orthorhombic AsNbSe4 (space group Cmmm) | r2SCAN | enthalpy of formation: -0.31 eV per atom